Calculated properties

| Formula | Space group | Theory | Remark | Result |
|---|---|---|---|---|
| HfNi6Ge | P-6m2 | SCAN+rVV10 | - | formation energy -0.31 eV per atom |
| YScIn2N4 | C2/m | PBEsol | - | bulk modulus 181 GPa |
| Ta2Nb3W | Cmmm | WC | - | density of states within about 0.4 eV of the Fermi level 1.202 states/eV per atom |
| Nb3Co2In3 | P-62m | r²SCAN | without LO-TO splitting | highest zone-center phonon 213 cm⁻¹ |